{"formula": "Ag₂CdGeS₄", "sg": "Pmn2₁", "case": "temperature: 300 K", "xc": "r²SCAN", "3rd-order/2nd-order force ratio in percent for thermal displacements with classical statistics": 23, "percentage contribution of four-phonon processes to the scattering of heat-carrying phonons": 28, "off-diagonal contribution to lattice thermal conductivity in percent": 17}
{"formula": "BaMnRhO6", "sg": "P312", "case": "at 300 K", "xc": "r²SCAN", "3rd-order/2nd-order force ratio in percent for thermal displacements with classical statistics": 15, "percentage contribution of four-phonon processes to the scattering of heat-carrying phonons": 8, "off-diagonal contribution to lattice thermal conductivity in percent": 4}
{"formula": "Ba₂Cd₂Sb₃", "sg": "C2/m", "case": "temperature: 300 K", "xc": "r2SCAN+rVV10", "3rd-order/2nd-order force ratio in percent for thermal displacements with classical statistics": 23, "percentage contribution of four-phonon processes to the scattering of heat-carrying phonons": 6, "off-diagonal contribution to lattice thermal conductivity in percent": 9}
{"formula": "K₂PrCl₅", "sg": "Pnma", "case": "temperature: 300 K", "xc": "r2SCAN+rVV10", "3rd-order/2nd-order force ratio in percent for thermal displacements with classical statistics": 25, "percentage contribution of four-phonon processes to the scattering of heat-carrying phonons": 11, "off-diagonal contribution to lattice thermal conductivity in percent": 31}
{"formula": "Ca₃Mo₂O₇", "sg": "Cc", "case": "temperature: 600 K", "xc": "r2SCAN+U", "3rd-order/2nd-order force ratio in percent for thermal displacements with classical statistics": 22, "percentage contribution of four-phonon processes to the scattering of heat-carrying phonons": 9, "off-diagonal contribution to lattice thermal conductivity in percent": 32}
{"formula": "Cu₆ZrWS₈", "sg": "F4̄3m", "case": "temperature: 300 K", "xc": "r²SCAN", "3rd-order/2nd-order force ratio in percent for thermal displacements with classical statistics": 18, "percentage contribution of four-phonon processes to the scattering of heat-carrying phonons": 12, "off-diagonal contribution to lattice thermal conductivity in percent": 6}
{"formula": "ordered FeSe₀.₅S₀.₅", "sg": "P4mm", "case": "temperature: 600 K", "xc": "r2SCAN+rVV10", "3rd-order/2nd-order force ratio in percent for thermal displacements with classical statistics": 30, "percentage contribution of four-phonon processes to the scattering of heat-carrying phonons": 45, "off-diagonal contribution to lattice thermal conductivity in percent": 4}
{"formula": "Sr5Al2As6", "sg": "Pbam", "case": "at 600 K", "xc": "r2SCAN+rVV10", "3rd-order/2nd-order force ratio in percent for thermal displacements with classical statistics": 26, "percentage contribution of four-phonon processes to the scattering of heat-carrying phonons": 10, "off-diagonal contribution to lattice thermal conductivity in percent": 19}
{"formula": "EuTiO₃Cl", "sg": "C2/m", "case": "temperature: 300 K", "xc": "r²SCAN", "3rd-order/2nd-order force ratio in percent for thermal displacements with classical statistics": 15, "percentage contribution of four-phonon processes to the scattering of heat-carrying phonons": 7, "off-diagonal contribution to lattice thermal conductivity in percent": 10}
{"formula": "Ho2Se3", "sg": "Fddd", "case": "at 600 K", "xc": "r2SCAN+rVV10", "3rd-order/2nd-order force ratio in percent for thermal displacements with classical statistics": 25, "percentage contribution of four-phonon processes to the scattering of heat-carrying phonons": 8, "off-diagonal contribution to lattice thermal conductivity in percent": 13}
{"formula": "Sr2Pt3O9", "sg": "I23", "case": "at 300 K", "xc": "r²SCAN", "3rd-order/2nd-order force ratio in percent for thermal displacements with classical statistics": 13, "percentage contribution of four-phonon processes to the scattering of heat-carrying phonons": 6, "off-diagonal contribution to lattice thermal conductivity in percent": 5}
{"formula": "chalcopyrite CuBS₂", "case": "temperature: 600 K", "xc": "r²SCAN", "3rd-order/2nd-order force ratio in percent for thermal displacements with classical statistics": 22, "percentage contribution of four-phonon processes to the scattering of heat-carrying phonons": 14, "off-diagonal contribution to lattice thermal conductivity in percent": 7}
{"formula": "silver iron sulfide", "sg": "I4̄2d", "case": "temperature: 300 K", "xc": "r²SCAN", "3rd-order/2nd-order force ratio in percent for thermal displacements with classical statistics": 25, "percentage contribution of four-phonon processes to the scattering of heat-carrying phonons": 32, "off-diagonal contribution to lattice thermal conductivity in percent": 10}
{"formula": "KNaGdTaO5", "sg": "P4/nmm", "case": "at 300 K", "xc": "r²SCAN", "3rd-order/2nd-order force ratio in percent for thermal displacements with classical statistics": 16, "percentage contribution of four-phonon processes to the scattering of heat-carrying phonons": 12, "off-diagonal contribution to lattice thermal conductivity in percent": 15}
{"formula": "BiGaRuO₆", "sg": "P4₂nm", "case": "temperature: 300 K", "xc": "r²SCAN", "3rd-order/2nd-order force ratio in percent for thermal displacements with classical statistics": 13, "percentage contribution of four-phonon processes to the scattering of heat-carrying phonons": 4, "off-diagonal contribution to lattice thermal conductivity in percent": 4}
{"formula": "thallium indium disulfide-III", "sg": "P6₃/mmc", "case": "temperature: 300 K", "xc": "r²SCAN", "3rd-order/2nd-order force ratio in percent for thermal displacements with classical statistics": 21, "percentage contribution of four-phonon processes to the scattering of heat-carrying phonons": 17, "off-diagonal contribution to lattice thermal conductivity in percent": 12}
{"formula": "MgGa₂Te₄", "sg": "R3̄m", "case": "temperature: 300 K", "xc": "r2SCAN+rVV10", "3rd-order/2nd-order force ratio in percent for thermal displacements with classical statistics": 20, "percentage contribution of four-phonon processes to the scattering of heat-carrying phonons": 12, "off-diagonal contribution to lattice thermal conductivity in percent": 1}
{"formula": "WPt2", "sg": "Immm", "case": "at 300 K", "xc": "r²SCAN", "3rd-order/2nd-order force ratio in percent for thermal displacements with classical statistics": 14, "percentage contribution of four-phonon processes to the scattering of heat-carrying phonons": 17, "off-diagonal contribution to lattice thermal conductivity in percent": 0.00}
{"formula": "Zr₃Pd₃Sb₄", "sg": "I4̄3d", "case": "temperature: 600 K", "xc": "r²SCAN", "3rd-order/2nd-order force ratio in percent for thermal displacements with classical statistics": 26, "percentage contribution of four-phonon processes to the scattering of heat-carrying phonons": 9, "off-diagonal contribution to lattice thermal conductivity in percent": 20}
{"formula": "NdPO4", "sg": "P6222", "case": "at 300 K", "xc": "r²SCAN", "3rd-order/2nd-order force ratio in percent for thermal displacements with classical statistics": 13, "percentage contribution of four-phonon processes to the scattering of heat-carrying phonons": 10, "off-diagonal contribution to lattice thermal conductivity in percent": 5}
{"formula": "SrCa4O5", "sg": "C2/m", "case": "at 300 K", "xc": "r²SCAN", "3rd-order/2nd-order force ratio in percent for thermal displacements with classical statistics": 14, "percentage contribution of four-phonon processes to the scattering of heat-carrying phonons": 8, "off-diagonal contribution to lattice thermal conductivity in percent": 5}
{"formula": "HoTaO4", "sg": "P2/c", "case": "at 300 K", "xc": "r²SCAN", "3rd-order/2nd-order force ratio in percent for thermal displacements with classical statistics": 14, "percentage contribution of four-phonon processes to the scattering of heat-carrying phonons": 5, "off-diagonal contribution to lattice thermal conductivity in percent": 5}
{"formula": "GdLu₇O₁₂", "sg": "I2₁2₁2₁", "case": "temperature: 300 K", "xc": "r²SCAN", "3rd-order/2nd-order force ratio in percent for thermal displacements with classical statistics": 15, "percentage contribution of four-phonon processes to the scattering of heat-carrying phonons": 2, "off-diagonal contribution to lattice thermal conductivity in percent": 6}
{"formula": "K₂Hf₃OF₁₂", "sg": "R3̄m", "case": "temperature: 600 K", "xc": "r²SCAN", "3rd-order/2nd-order force ratio in percent for thermal displacements with classical statistics": 22, "percentage contribution of four-phonon processes to the scattering of heat-carrying phonons": 14, "off-diagonal contribution to lattice thermal conductivity in percent": 52}